Simulation summary

transition-state theory on ωB97M-V//r2SCAN+rVV10 predicts that the reaction O-InEt2* + O3 → O-InEt(OOOEt)* (oxidant's insertion; following O-H* + InEt3 → O-InEt2* + C2H6; the grafted In is bonded to one O and one OH of the surface) on α-cristobalite SiO2(101) with 4.9 single silanols per nm² (1.63 nm² cell) (remark: not checked against measurements; an electron probably moves on adsorption; its electronic state is in doubt; one determinant describes ozone poorly; the surface has already gained unpaired spins) has a log10 k_ads→TS (k in s⁻¹) at 100 °C of 8.7, a log10 k_ads→TS (k in s⁻¹) at 200 °C of 9.4, a log10 k_ads→TS (k in s⁻¹) at 300 °C of 9.9 and a log10 k_ads→TS (k in s⁻¹) at 400 °C of 10.3.